Simulation summary

- SrAl₂HfO₆ (strontium aluminum hafnium oxide) in P4/mmm, at 6 GPa: PET-OMAD-S (machine-learned potential) (remark: without LO-TO splitting) highest zone-center phonon frequency 875 cm-1
- perovskite RbMnF₃: RPBE (remark: doubtful: it includes the strain energy of another functional's geometry) formation energy -2.50 eV/atom
- NaAg4Br5 in C2/m, +2.4% biaxial strain in the (001) plane, other dimensions held: PBE mean distance to the nearest neighbour 2.922 Å, shortest distance from Ag to its first shell of neighbours 2.895 Å, longest distance from Ag to its first shell of neighbours 3.030 Å
- MgS (magnesium sulfide) in P6₃mc: LDA density 2.133 g/cm³, mean distance to the nearest neighbour 2.423 Å, lattice constant a 3.967 Å, lattice constant c 19.32 Å, mean distance from the Mg site to its 4 nearest neighbours 2.425 Å; vs lab value: MgS (cubic, Fm-3m): density = 2.68 g/cm³ (298 K)